rev-vdW-DF2 gives TaI<sub>5</sub>* → TaI<sub>4</sub>* + I* on the Al-terminated Al<sub>3</sub>Ta(110) surface with 7.2 CH<sub>3</sub>/nm² preadsorbed (supercell area of 1.4 nm²) (remark: this method missed its lab check on clean surfaces' barriers; the layer has a lower arrangement that the search missed; the layer rearranges into a higher form than its reference, and a lower one may exist; only an estimate, as no saddle converged; it binds differently on the clean surface) a TS energy shift, covered minus clean surface, gas-referenced of 2.21 eV.

ωB97M-V/SMD//B3LYP-D4 with no outer waters predicts that the uncharged aqueous species [Hf(C<sub>8</sub>H<sub>4</sub>O<sub>4</sub>)(OH)<sub>2</sub>(H<sub>2</sub>O)<sub>3</sub>] (distorted pentagonal bipyramidal, singlet, ligand bound by 2 carboxyl O; ligand, in any protonation state: phthalate) has an E(HOMO) of -9.526 eV, a lowest unoccupied molecular orbital (LUMO) energy (state may be diffuse) of 0.376 eV, a continuum-model energy of solvation of -208.3 kJ mol⁻¹ and a dipole moment of 13.65 D.

r2SCAN predicts that an In atom (bonded to 6 O; 3.00 Å from the defect) at an O vacancy holding one H (charge -1; as H on metal; the missing O was bonded to 1 In and 2 Ga; nearest metals Ga at 1.7 Å, Ga at 1.9 Å, In at 1.9 Å, In at 3.2 Å and In at 3.3 Å) in amorphous In-Ga oxide (In:Ga = 2:1) (remark: such values missed their lab check, which had only other elements; a learned potential made the glass; it may ionize in a larger cell; metals trap two of the electrons, and in HSE06 such forms are almost never as stable as charge +1) has a nuclear quadrupole interaction constant C_Q(¹¹⁵In) of 149 MHz and an EFG asymmetry parameter η of 0.23.

PBE0-D3(BJ) on r²SCAN+rVV10 geometries gives the reaction Si-O + CH3OH → Si-OCH3 + H-O of one molecule with one Si-O bond in porous carbon-doped oxide (SiCOH) with a methyl-to-silicon ratio of 2:3 (Si<sub>27</sub>C<sub>18</sub>O<sub>45</sub>H<sub>54</sub> supercell) (one representative site, d(Si–O) = 1.61 Å, ∠Si–O–Si = 143°, attacked Si bound to 4 O, leaving O to 2 Si) (remark: barely checked against measurements; the glass is a bond-switching model; probably about 0.2 eV too low, to judge by coupled cluster on molecules; the highest of 2 saddles) a transition state energy E<sub>TS</sub> (referenced to the free gas and pristine glass) of 1.33 eV and a reaction barrier measured from the molecule's most stable state beside the bond of 1.81 eV.

r²SCAN+rVV10 predicts that polar orthorhombic (Pca21) Hf0.5Zr0.5O2 with Y on 6.25% of the cation sites and Ta on 6.25% of the cation sites ((001) film at +2% biaxial strain, one quasi-random Hf14Zr14Y2Ta2O64 cell, uniform polarization reversal with the polar and spacer layers swapping roles) (remark: this method missed its lab check; the path passes a structure below both polar states; real films switch at far lower fields) has an intrinsic switching field from the maximum slope of the energy path, forward of 25.6 MV/cm and an intrinsic coercive field for backward switching, from the steepest slope of the energy path of 23.2 MV/cm.

r2SCAN gives substitutional Ti on the Al sublattice at the NiAl(110)/N-terminated wurtzite AlN(000-1) coincidence interface (lowest-energy site, one solute atom per 0.93 nm², 8:11 surface unit cell match, twist angle 12.4°, AlN strain 3.7% and -2.7%) (remark: an idealized interface, with no sites tried inside the AlN) a r<sub>min</sub>(Ti–N) measured from the solute of 2.16 Å, a r<sub>min</sub>(Ti–Ni) measured from the solute of 2.34 Å, a r<sub>min</sub>(Ti–Al) measured from the solute of 2.63 Å, an atoms-in-molecules (AIM) charge of the Ti solute atom of 1.54 e and an atomic volume of the Ti solute (Voronoi) of 11.7 Å^3.

r²SCAN on r²SCAN+rVV10 geometries gives a surface In atom (bonded to 3 As, and to F of the adsorbate; 0.5 Å below the adsorbate-free surface's top heavy atom) beside reacted SF6 (split into F3S (with no bond to the surface), F (on In), F (on As) and F (on Ga)) on bare In<sub>0.5</sub>Ga<sub>0.5</sub>As(110) surface (surface concentration Γ = 0.69 nm⁻²) (remark: the alloy is an ordered stand-in; other products may be lower) an In Bader charge (ground state) of 0.97 e and a QTAIM charge of In in the presence of the core hole, including the hole's charge of 1.10 e.

PBE0-D3(BJ)//ωB97X-D3(BJ) predicts that the gas-phase protolysis B(CH3)(OH)2 + H2O → B(OH)3 + CH4 (remark: the same calculation in ωB97M-V missed its lab check on activation energies) has a ΔH‡ (298 K, singlet path, vs. separated reactants) of 136.8 kJ mol⁻¹.

ωB97M-V//r²SCAN+rVV10 with a CCSD(T) cluster correction predicts that the reaction PH3(g) + Cl* → PH2* + HCl(g) (exchange with a surface group; the two bonds swap partners) at a surface Ge atom on Cl-covered Ge(110) (1.36 nm² supercell) (remark: not checked against measurements; includes the strain of a crowded layer) has a precursor-state adsorption energy before reaction (negative = bound) of -0.20 eV, a reaction energy ΔE, separated reactants → separated products of -0.04 eV, a pre-desorption reaction energy, from separated reactants to adsorbed products of -0.24 eV and an energy required to desorb the gaseous product of 0.20 eV.

r²SCAN ΔSCF predicts that an O atom (neighbours Ga at 1.77 Å (which has 4 O), Ga at 1.78 Å (4 O); 2.34 Å from the defect) at interstitial H (charge -1; as H on metal; nearest metals In at 1.7 Å, Ga at 2.3 Å, Ga at 2.7 Å, Ga at 2.9 Å and Ga at 3.0 Å) in amorphous In-Ga oxide (In:Ga = 1:5) (remark: not checked against measurements; a learned potential made the glass; usually not the lowest form at this charge; includes a lasting rearrangement of the glass; without the cell's charged background, about 0.2 eV higher per unit of positive charge) has an oxygen 1s core-level binding energy minus its mean value in the film without defects of -1.09 eV.

RPBE on r²SCAN geometries gives a substitutional Au impurity at the W site in tungsten monocarbide (P-6m2, No. 187) (remark: not checked against measurements) an Au impurity formation energy, referenced to bulk Au and bulk W of 5.39 eV.

RPBE//r²SCAN+rVV10 predicts that the reaction ZrH2* + F* + SiH4(g) → ZrH3* + SiH3F(g) at a top Zr atom (originally bonded to 6 F; already out on the surface, 6.4 Å from its lattice site) on fluorinated monoclinic ZrO2(-111), with 18.0 F per nm² (in a rebuilt form of the surface, 1.33 nm² cell) (remark: not checked against measurements; includes a rearrangement of the surface; the surface has many rebuilt forms, and lower ones may exist; the surface is metastable, as it has a lower form) has a reaction energy of the ligand uptake step of 0.37 eV.